DFT results

rev-vdW-DF2 gives As in place of one Ti atom 0.4 Å below the Si/Ti-terminated TiSi(210) surface (axes b < c < a) a height of As above the clean surface's top atoms of -0.39 Å, a displacement of As from the lattice site of 0.57 Å, a distance from As to the nearest Si of 2.40 Å, a distance from As to the nearest Ti of 2.70 Å, a Bader charge of As of -0.53 e and a largest displacement of a host atom of 0.23 Å.
rev-vdW-DF2 predicts that arsenic incorporated at one Al lattice site 2.9 Å beneath the NiAl(100) surface (Al-terminated) has a height of As above the clean surface's top atoms of -2.84 Å, a displacement of As from the lattice site of 0.02 Å, a distance from As to the nearest Ni of 2.49 Å, a distance from As to the nearest Al of 2.90 Å, a Bader charge of As of -0.34 e and a largest displacement of a host atom of 0.06 Å.
rev-vdW-DF2 predicts that a single As-for-Zr substitution 4.6 Å under the terminating Si plane of ZrSi2(021) (b > a > c) (remark: metastable, as a structure with a displaced host atom lies lower) has a height of As above the clean surface's top atoms of -4.04 Å, a displacement of As from the lattice site of 0.76 Å, a distance from As to the nearest Si of 2.50 Å, a Bader charge of As of -0.41 e and a largest displacement of a host atom of 0.37 Å.
rev-vdW-DF2 gives one As atom in Ru(10-11) (substitutional site, top surface layer) a height of As above the clean surface's top atoms of 0.12 Å, a displacement of As from the lattice site of 0.14 Å, a distance from As to the nearest Ru of 2.64 Å, a Bader charge of As of -0.16 e and a largest displacement of a host atom of 0.05 Å.